Simulation summary

amorphous 2:3:1 indium-gallium-zinc oxide, hydroxyl's O at interstitial H (charge +1) by HSE06 on r²SCAN geometries (remark: such values missed their lab check; a learned potential made the glass; some sites aren't minima in HSE06; some sites include a lasting rearrangement of the glass) → mean magnitude of the ¹⁷O quadrupolar coupling constant C_Q over 34 sites 5.62 MHz, minimum magnitude of the ¹⁷O quadrupolar coupling constant C_Q over 34 sites 3.49 MHz, greatest magnitude of C_Q = e²qQ/h for ¹⁷O among 34 sites 7.85 MHz, 1σ dispersion in the magnitude of C_Q (e²qQ/h) for ¹⁷O over 34 sites 0.87 MHz, size of the quadrupole coupling C_Q of ¹⁷O, mean over the 4 sites where it's bonded to 2 Ga 5.93 MHz, mean absolute nuclear quadrupole coupling constant C_Q of oxygen-17 across the 3 sites bonded to 2 indium and 1 zinc neighbours 4.28 MHz
amorphous In-Zn-O with In:Zn = 2:1, O atom (of those within 4 Å) whose 1s level changes most at an O vacancy (charge +2) by HSE06 on r²SCAN geometries (remark: such values missed their lab check; a learned potential made the glass; some sites aren't minima in HSE06; some sites include a lasting rearrangement of the glass) → mean magnitude of the ¹⁷O quadrupolar coupling constant C_Q over 35 sites 3.31 MHz, minimum magnitude of the ¹⁷O quadrupolar coupling constant C_Q over 35 sites 1.49 MHz, greatest magnitude of C_Q = e²qQ/h for ¹⁷O among 35 sites 6.26 MHz, 1σ dispersion in the magnitude of C_Q (e²qQ/h) for ¹⁷O over 35 sites 1.36 MHz, mean absolute nuclear quadrupole coupling constant C_Q of oxygen-17 across the 4 sites bonded to 2 indium and 1 zinc neighbours 5.47 MHz, mean absolute nuclear quadrupole coupling constant C_Q of oxygen-17 across the 3 sites bonded to 2 indium and 2 zinc neighbours 2.24 MHz
amorphous In-Ga-Zn oxide (In:Ga:Zn = 1:1:4), hydroxyl's O at an O vacancy holding two H (charge +2) by r²SCAN (remark: such values missed their lab check; a learned potential made the glass; some sites aren't minima in HSE06) → mean magnitude of the ¹⁷O quadrupolar coupling constant C_Q over 6 sites 5.59 MHz, minimum magnitude of the ¹⁷O quadrupolar coupling constant C_Q over 6 sites 4.52 MHz, greatest magnitude of C_Q = e²qQ/h for ¹⁷O among 6 sites 6.56 MHz, 1σ dispersion in the magnitude of C_Q (e²qQ/h) for ¹⁷O over 6 sites 0.66 MHz
amorphous In-Ga oxide (In:Ga = 1:5), hydroxyl's O at interstitial H (charge +1) by LAK on r²SCAN geometries (remark: such values missed their lab check; a learned potential made the glass; some sites include a lasting rearrangement of the glass) → mean absolute nuclear quadrupole coupling constant C_Q of oxygen-17 across the 9 sites bonded to 1 indium and 1 gallium neighbours 5.70 MHz, mean absolute nuclear quadrupole coupling constant C_Q of oxygen-17 across the 4 sites bonded to 1 indium and 2 gallium neighbours 4.77 MHz
a-InGaZnO4 at a low density of 5.53 g/cm³, O atom (of those within 4 Å) whose 1s level changes most at an O vacancy holding one H (charge -1; with two electrons trapped on metals) by LAK on r²SCAN geometries (remark: such values missed their lab check; a learned potential made the glass; some sites may ionize in a larger cell; some sites aren't minima in HSE06; some sites include a lasting rearrangement of the glass; most sites are probably less stable than at charge +1) → mean magnitude of the ¹⁷O quadrupolar coupling constant C_Q over 29 sites 3.75 MHz, minimum magnitude of the ¹⁷O quadrupolar coupling constant C_Q over 29 sites 1.63 MHz, greatest magnitude of C_Q = e²qQ/h for ¹⁷O among 29 sites 5.70 MHz, 1σ dispersion in the magnitude of C_Q (e²qQ/h) for ¹⁷O over 29 sites 1.32 MHz, mean absolute nuclear quadrupole coupling constant C_Q of oxygen-17 across the 3 sites bonded to 2 indium and 2 zinc neighbours 2.35 MHz
amorphous Ga-Zn-O with Ga:Zn = 5:1, hydroxyl's O at an O vacancy holding two H (charge +2) by LAK on r²SCAN geometries (remark: such values missed their lab check; a learned potential made the glass) → mean magnitude of the ¹⁷O quadrupolar coupling constant C_Q over 8 sites 6.09 MHz, minimum magnitude of the ¹⁷O quadrupolar coupling constant C_Q over 8 sites 3.67 MHz, greatest magnitude of C_Q = e²qQ/h for ¹⁷O among 8 sites 7.86 MHz, 1σ dispersion in the magnitude of C_Q (e²qQ/h) for ¹⁷O over 8 sites 1.27 MHz
amorphous In-Zn-O with In:Zn = 1:5, O atom (of those within 4 Å) whose 1s level changes most at an O vacancy holding one H (charge -1; with two electrons trapped on metals) by LAK on r²SCAN geometries (remark: such values missed their lab check; a learned potential made the glass; most sites may ionize in a larger cell; some sites include a lasting rearrangement of the glass; most sites are probably less stable than at charge +1) → mean magnitude of the ¹⁷O quadrupolar coupling constant C_Q over 19 sites 2.34 MHz, minimum magnitude of the ¹⁷O quadrupolar coupling constant C_Q over 19 sites 0.80 MHz, greatest magnitude of C_Q = e²qQ/h for ¹⁷O among 19 sites 4.62 MHz, 1σ dispersion in the magnitude of C_Q (e²qQ/h) for ¹⁷O over 19 sites 1.05 MHz, mean absolute nuclear quadrupole coupling constant C_Q of oxygen-17 across the 4 sites bonded to 2 indium and 2 zinc neighbours 2.14 MHz, mean absolute nuclear quadrupole coupling constant C_Q of oxygen-17 across the 7 sites bonded to 1 indium and 3 zinc neighbours 1.80 MHz
amorphous In-Zn-O with In:Zn = 1:1, O atom (of those within 4 Å) whose 1s level changes most at interstitial H (charge -1) by r²SCAN (remark: such values missed their lab check; a learned potential made the glass; some sites may ionize in a larger cell; some sites aren't minima in HSE06; some sites include a lasting rearrangement of the glass; most sites probably have a lower form) → size of the quadrupole coupling C_Q of ¹⁷O, mean over the 6 sites where it's bonded to 3 In 4.60 MHz, mean absolute nuclear quadrupole coupling constant C_Q of oxygen-17 across the 7 sites bonded to 1 indium and 3 zinc neighbours 2.80 MHz